At the r2SCAN+U level, V6O11 (P-1) shows a largest atomic magnetic moment of 1.40 μ_B, a saturation magnetisation μ_0M_s of 0.54 T and an energetic preference for ferromagnetism over the lowest-lying alternative ordering of 5 meV per magnetic atom.

At the r2SCAN0, of the electrons alone, at long wavelengths level, spinel MgLu2S4 shows a birefringence of 0.000 and an optical refractive index of 2.147.

According to r²SCAN, Mo3Ti3B4 (Amm2, No. 38) has an elastic shear modulus of 183 GPa and a modulus of elasticity in tension of 442 GPa.

At the r²SCAN level, Nb2LiO5 (Cmcm, No. 63) shows a volume per atom of 12.5 Å3/atom.

At the perturbation theory (r2SCAN) level, LaCdAsO (P4/nmm) shows an ε∞ used in AMSET of 9.1.

At the r²SCAN level, Heusler GaMnRu2 (Fm-3m, No. 225) shows an enthalpy of formation of -0.34 eV/atom.

According to Boltzmann equation in PET-OMat, on a structure that the potential relaxed and DFT didn't, LaRbS2 (R-3m, No. 166) (temperature: 300) has a mean phonon thermal conductivity κph at 300 K from the Peierls-Boltzmann equation with a learned interatomic potential of 2.60 W m-1 K-1, a maximum directional lattice thermal conductivity κ_lat at T = 300 K (BTE with MLIP force constants) of 3.10 W m-1 K-1, a κL along the lowest-κ direction at 300 K (MLIP, BTE) of 1.60 W m-1 K-1, a ratio of κL along the most conductive direction to that along the least conductive at 300 K (Boltzmann transport, ML interatomic potential) of 1.94, an isotopically pure mean κL at 300 K (MLIP, BTE) of 2.61 W m-1 K-1 and an average phonon linewidth as a percentage of frequency at 300 K from a BTE calculation with a machine learning potential (MLP) of 2.58 %.

At the GGA-PBEsol level, TiNiGa (P-62m) shows an elastic shear modulus of 62 GPa and a modulus of elasticity in tension of 166 GPa.